Simulation summary

CHGNet 0.3.0+D3(BJ) (machine-learned potential) gives TiF2Cl2 [Cmmm] (-1% biaxial strain in the (010) plane) a strain energy of 2.125 meV atom⁻¹ and an average in-plane stress (tensile positive) of -1.662 GPa. PET-OMat-S (machine-learned potential) predicts that intermetallic Mn$_{2}$FeCo [Immm] (+1.6% isotropic strain within the (001) plane) has a strain energy of 4.823 meV atom⁻¹ and an average in-plane stress (tensile positive) of 4.035 GPa. PET-OMat-S (machine-learned potential) predicts that intermetallic PdPt$_{2}$Ni [Pmmm] (uniaxial [010] strain of -3.6%, laterally clamped) has a strain energy of 15.20 meV atom⁻¹ and a stress along the uniaxial loading direction (positive for tension) of -9.709 GPa. LDA gives rutile-type NiF$_{2}$ (under biaxial strain of +3% in the (001) plane, other dimensions fixed) (remark: doubtful) a strain energy of 15.85 meV atom⁻¹ and an average in-plane stress (tensile positive) of 7.718 GPa.